Simulation summary

We ran transition-state theory on rev-vdW-DF2//r²SCAN+rVV10 on tetrakis(dimethylamido)hafnium adsorbed on a full inhibitor layer of pyridine (bound by pyridine → C5H4N* + H*; 3.8 per nm²) on bare TiSi₂ (C54) (001) (in-plane cell area 1.57 nm², pressure of the gas 10 Pa) (remark: not checked against measurements; the slab has a lower form; with estimated vibrations) and found that its log10 of the equilibrium fractional coverage by the intact molecule at 250 °C, ignoring reactions is -10.3.

We ran PBE0-D3(BJ)//ωB97X-D3(BJ) on the gas-phase reaction Si(OCH3)3(CH2CH2CH3) + cyclo[OSiH2OSiH2OSiH2] → Si(OCH3)2(CH2CH2CH3)(OSiH2OSiH2OSiH2OCH3) (second reactant: a molecular model of a siloxane ring of three Si; surface modeled: silica) (remark: not checked against measurements) and found that its 298 K reaction enthalpy is -55.4 kJ mol⁻¹.

When a substitutional As impurity at the Si site in fluorite-type CoSi₂ is calculated with DFT (PBEsol) (remark: not checked against measurements), the defect relaxation volume is 2.7 Å³, the dE_f/dε for biaxial strain in the (001) plane, tension positive is -26 meV/% and the strain derivative of the defect formation energy under uniaxial tension along [100] is -8 meV/%.

We ran scalar-relativistic PBE0 on an isolated pair of neutral Al and Te atoms (lowest electronic state found, head-on collision, by centre-of-mass energy) (remark: not checked against measurements) and found that its distance of closest approach r0 at E = 1000 eV is 0.545 angstrom and its distance of closest approach r0 at E = 3000 eV is 0.3665 angstrom.

When (Ga, Ta) co-doped SrTiO₃ perovskite (1 Ga and 1 Ta on Ti sites per 4 f.u.) (most stable configuration found, fully relaxed cell, P4 symmetry) is calculated with r²SCAN+rVV10 (remark: not checked against measurements), the avg. bond distance for Sr is 2.723 angstrom, the length of the shortest bond to any strontium atom is 2.628 angstrom, the effective coordination number of Sr is 10.9, the maximum atomic displacement of Sr relative to its ideal position is 0.16 angstrom, the avg. bond distance for Ta is 1.977 angstrom and the length of the shortest bond to any tantalum atom is 1.956 angstrom.

We ran transition-state theory on ωB97M-V//r²SCAN+rVV10 on the reaction O-H* + Ru(EtCp)2 → O-Ru(EtCp)* + EtCpH (Ru(EtCp)2 = bis(ethylcyclopentadienyl)ruthenium) at a full inhibitor layer of 2,2,6,6-tetramethyl-3,5-heptanedione (enol) (bound by Hthd + OH* → C11H19O2* + H2O; 1.4 per nm²), less one molecule per cell, on a-SiO₂ slab with 4.1 surface OH per nm² (in-plane cell area 1.45 nm², pressure of the gas 10 Pa) (remark: not checked against measurements; one patch of a glass that a learned potential made; the slab has a lower form; with estimated vibrations) and found that its Arrhenius parameter Ea for the rate constant from the adsorbed state at 250 °C is 1.80 eV, its log10 of the rate constant from the adsorbed state in s⁻¹ at 250 °C is -4.1, its lg(k_rev/s⁻¹), T = 250 °C is 4.1, its −kB d ln k_des/d(1/T) of the gaseous product at 250 °C is 1.91 eV, its decadic logarithm of the rate constant for release of the gaseous product from the surface in s⁻¹ at 250 °C is -2.8 and its log10 of the site-normalised forward rate (s⁻¹) at 250 °C, reverse step neglected is -8.7.

We ran hybrid DFT (HSE06) on a dangling bond of Si3≡C• type near the SiO₂/4H-SiC(11̄00) interface (interface 1, depth 0.4 Å on the 4H-SiC side) (remark: one site in one model) and found that its total spin moment in charge state +1 is 0.00 μB, its nearest-neighbour distance of the C atom (C–Si), q = +1 is 1.839 angstrom and its intrinsic atomic orbital charge, C atom, q = +1 is -0.58 e.

We ran DFT (r2SCAN) on substitutional Al_Ta in the a-HfO₂-based stack between TaN(001) electrodes, O excess 4.8 nm⁻² (interface 1, electrode-side interfacial plane, coordination 5 N + 1 O, 8.0×10^13 cm^-2) (remark: one site in one model) and found that its length of the shortest bond formed by the Al atom, with O is 1.78 angstrom and its Bader charge on Al is 2.53 e.

When the ligand transfer F* + SnCl4 → Cl* + SnFCl3, which hands Cl to a top Hf atom (originally bonded to 5 F and 1 O) on non-crystalline HfO₂ with 6.7 F atoms per square nanometre (1.19 nm² supercell) is calculated with HSE06-D3(BJ)//r²SCAN+rVV10 (remark: not checked against measurements; one patch of a glass that a learned potential made; the surface is metastable, as it has a lower form), the adsorption energy of the reactant in the initial state, negative when bound is -1.27 eV, the reaction energy from the separated reactants to the separated products is 0.57 eV, the final-state energy before desorption, relative to the separated reactants is -0.60 eV and the E_des of the gaseous product is 1.17 eV.

We ran r²SCAN on r²SCAN+rVV10 geometries on reacted ClF3 (split into Cl (on Co) and 3 × F (on Co)) on bare Co(0001) (coverage 1.19 per nm²) (remark: other products may be lower) and found that its surface work function in the presence of the adsorbate is 5.46 eV.

When (cyclopentadienyl)tris(dimethylamido)hafnium adsorbed on a full inhibitor layer of trichloro(propyl)silane (bound by Si(nPr)Cl3 + H* → SiC3H7Cl2* + HCl; 2.6 per nm²) on non-crystalline Si₃N₄ with 4.3 surface NH₂ and 4.3 surface NH per square nanometer (in-plane cell area 1.16 nm², pressure of the gas 10 Pa) is calculated with transition-state theory on optB88-vdW//r²SCAN+rVV10 (remark: not checked against measurements; one patch of a glass that a learned potential made; the slab has a lower form; with estimated vibrations), the log10 of the equilibrium fractional coverage by the intact molecule at 250 °C, ignoring reactions is -5.7.

We ran transition-state theory on rev-vdW-DF2//r²SCAN+rVV10 (no better than guessing on published processes) on the initial uptake of (2,4-dimethylpentadienyl)(ethylcyclopentadienyl)ruthenium after the inhibitor bis(dimethylamino)dimethylsilane (100 Pa; a layer with a one-molecule gap in each cell wherever it stays, which leaves SiOCH with none) on bare Cu(111) versus methylated amorphous SiO2 (a model of SiOCH), with 2.8 Si-CH3 and 1.4 OH per nm² (precursor at 10 Pa) (remark: this method missed its lab check on sticking probabilities; first steps on ideal surfaces, not a film's selectivity; one patch of a glass that a learned potential made; the slab may have a lower form; this approach missed its lab check on selectivity; uptake on Cu(111) may be too high; uptake on SiOCH may be too low) and found that its log10 of the uptake rate ratio of Cu(111) to SiOCH at 250 °C is 3.9 and its log10 of the uptake rate ratio of Cu(111) to SiOCH at 350 °C is 3.1.

When a single gas-phase pair of neutral H and Sc atoms (lowest electronic state obtained, classical binary collision, repulsive part of the potential only, energy in the centre-of-mass frame) is calculated with scalar-relativistic ωB97M-V (remark: not checked against measurements), the cross section for momentum transfer at an energy of 100 eV is 0.806 Å², the cross section for momentum transfer at an energy of 300 eV is 0.353 Å², the cross section for momentum transfer at an energy of 1000 eV is 0.106 Å² and the cross section for momentum transfer at an energy of 3000 eV is 0.0281 Å².

We ran scalar-relativistic r²SCAN on an isolated pair of neutral C and Rh atoms (lowest electronic state found, classical scattering by the repulsive part of the potential, Rh striking C at rest, by laboratory energy) (remark: not checked against measurements) and found that its nuclear contribution to the stopping cross section at 957 eV is 408 eV Å², its nuclear contribution to the stopping cross section at 2870 eV is 768 eV Å², its nuclear contribution to the stopping cross section at 9568 eV is 1250 eV Å² and its nuclear contribution to the stopping cross section at 28703 eV is 1640 eV Å².

We ran DD-PBE0 on interstitial Cl in amorphous In-Ga-Zn oxide (In:Ga:Zn = 3:1:1) (at a site where it rests at charge -1 as a chloride ion, with Cl bonded to In at 2.67 Å, In at 2.85 Å, In at 2.90 Å, Fermi level at the conduction band minimum, against ½Cl2) (remark: a learned potential made the glass; not checked against measurements; one site in one model) and found that its energy required to form the defect in charge state -1 is -0.67 eV.

We ran r²SCAN + dilute-defect thermodynamics on an Al antisite on the Zr site in Al₃Zr in No. 139 (D0₂₃ structure) (remark: not checked against measurements) and found that its effective defect formation energy E_f,eff from the local Arrhenius slope of concentration at 300 °C, stoichiometric compound is 2.09 eV, its E_f^eff (300 °C, 0.2 at.% excess Al) is -0.01 eV and its E_f^eff (300 °C, 0.2 at.% excess Zr) is 3.74 eV.

We ran hybrid DFT (HSE06) on AuTe2I in Pmma (r2SCAN structure, axes b < c < a) (remark: without dispersion, so weakly bound layers or chains may lie too far apart; its Fermi surface is small, so slight doping could change this greatly) and found that its specific Sharvin conductance, (111) plane is 0.0207 ×10¹⁵ S/m².

When BAs in F-43m (in tension along [100], other stresses relaxed) is calculated with DFT (r2SCAN), the ΔV/V0 at 1% tensile strain is 0.6 %, the ΔV/V0 at 2.5% tensile strain is 1.6 %, the ΔV/V0 at 5% tensile strain is 3.4 %, the ΔV/V0 at 7.5% tensile strain is 5.3 %, the ΔV/V0 at 10% tensile strain is 7.4 % and the ΔV/V0 at 12.5% tensile strain is 9.6 %.

When Si substituting for Ti at the coincidence interface of C54 TiSi2(001) with Ta-terminated WC-type TaN(0001) (most stable site, one antisite atom per 1.38 nm², matched at 7:19 surface cells, rotated by 4.2°, TaN strained by -1.2% and -1.8%, with a the shortest axis and c the longest) is calculated with DFT (r2SCAN) (remark: an idealized interface, with no sites tried inside the TaN; the host has moments that may be an artifact), the shortest Si-Si bond length at the antisite atom is 2.33 angstrom, the smallest Si-Ta interatomic spacing involving the antisite atom is 2.74 angstrom, the smallest Si-Ti interatomic spacing involving the antisite atom is 2.86 angstrom, the Bader charge on the Si antisite atom is -0.34 e and the volume of the Voronoi cell centred on the Si antisite atom is 16.7 Å³.

We ran r²SCAN molecular dynamics on one impact of a neutral 25 eV Ar atom on Cl-Si(100)(2×1) with one Si-Cl bond on each dimer atom (incident along the normal, aimed at a point 0.1 Å from the middle of the widest gap between the top atoms, on a line that passes 1.90 Å from Si 1.2 Å below the top and 0.15 Å from Si 2.5 Å below the top, slab at 0 K, depths below the host's highest atom, negative above it) (remark: one trajectory, not a mean) and found that its projectile kinetic energy Ek at time 556 fs is 0.03 eV.

When the aqueous cleavage of the Zr-O bond of Zr(OH)2F-OZr(OH)3 (a cluster model of ZrO2) by HF with H3O⁺ (3 further explicit waters, etchant at 1 mol/L, its parts already together, a path on which the metal first binds the new group) is calculated with PBE0-D3(BJ)/SMD//B3LYP-D4 (remark: this method missed its lab check; the metal has fewer neighbors than in many solids, so may react far more easily than its film; the metal may hold too few waters; ωB97M-V's barriers on metals are below measured ones; forms with a further bridge, which can be much lower, were left out), the Gibbs free energy barrier at 25 °C (largest rise from the reactants or any preceding minimum) is 51.6 kJ mol⁻¹ and the log10 of the reaction rate per bond in 1/s from the Eyring equation at 25 °C with the preassociated etchant complex at 1 M is 3.7.

We ran scalar-relativistic LDA on a single gas-phase pair of neutral Rb and Rh atoms (state: lowest found, energy reference: free atoms) (remark: not checked against measurements) and found that its potential energy of interaction with the atoms 1.3 Å apart is 42.20 eV, its potential energy of interaction with the atoms 1.4 Å apart is 25.22 eV, its potential energy of interaction with the atoms 1.5 Å apart is 14.36 eV, its potential energy of interaction with the atoms 1.6 Å apart is 7.454 eV, its potential energy of interaction with the atoms 1.8 Å apart is 0.525 eV and its potential energy of interaction with the atoms 2 Å apart is -1.764 eV.

We ran r²SCAN+rVV10 with HSE06 band edges on a P interstitial defect in GaSb-I (remark: an unsure finite-size correction; not converged with the cell's size; a lower state may be missing; spin-orbit coupling matters here, and is left out; a charge may not be stable) and found that its (+/0) level relative to the valence band maximum is 0.40 eV, its (+/0) level's depth below the conduction band minimum is 0.47 eV, its (0/−) level relative to the valence band maximum is 0.50 eV and its (0/−) level's depth below the conduction band minimum is 0.38 eV.

When a threefold-coordinated Ga with a dangling bond, bonded to two As and one O, near the interface of Al₂O₃ on the Ga-terminated GaAs(001) surface (0.5 Å into the GaAs from interface 2, the lower cation-terminated (001) face of GaAs against Al2O3, total charge 0, reaction: Ga• + NH3 → Ga-NH2 + H) is calculated with HISS + transition-state theory with a kT/h prefactor (remark: one path at one site in one model; the released atom ends up bonded, not free; not checked against measurements), the zero-point-corrected log10 of the reverse reaction rate in s⁻¹ at 125 °C is 6.4 and the zero-point-corrected log10 of the reverse reaction rate in s⁻¹ at 400 °C is 9.3.